First-principles data

When the (001) surface plane of magnesium mercury fluoride (Mg2HgF6) (space group C2/m) is calculated with DFT-r2SCAN, the semi-local DFT ionization potential (IP) is 8.41 eV and the semi-local DFT electron affinity (EA) is 5.14 eV.
When the (100) surface plane of zinc indium selenide (space group I-4) (against: water) is calculated with DFT-r2SCAN, the semi-local DFT ionization potential (IP) is 6.63 eV and the semi-local DFT electron affinity (EA) is 5.10 eV.
When the (10-1) surface plane of cesium rubidium oxide (CsRbO) (space group P21/m) is calculated with r2SCAN+rVV10, the semi-local DFT ionization potential (IP) is 1.68 eV and the semi-local DFT electron affinity (EA) is -0.22 eV.